DFT results

| formula | case | method | remark | thermochemical threshold energy at 0 K [eV] |
|---|---|---|---|---|
| the gas-phase dissociative ionization e⁻ + C2F5 → CF3CF + F⁺ + 2 e⁻ | parent molecule: pentafluoroethyl radical | B2GP-PLYP-D3(BJ)//ωB97X-D3(BJ) | not checked against measurements | 22.19 |
| gas-phase ion-pair formation e⁻ + GaMe(OH) → Ga(OH)⁺ + CH3⁻ + e⁻ | - | CCSD(T)//ωB97X-D3(BJ) | not checked against measurements | 10.47 |
| gas-phase dissociative ionization e⁻ + GaMe2(Me-amd) → GaMe2⁺ + Me-amd + 2 e⁻ | Me-amd: N,N'-dimethylacetamidinato | ωB97M-V//ωB97X-D3(BJ) | not checked against measurements | 10.03 |
| gas-phase dissociative ionization e⁻ + TiCpH2 → TiH2⁺ (rearranged) + Cp + 2 e⁻ | - | r2SCAN-D4//ωB97X-D3(BJ) | not checked against measurements | 10.92 |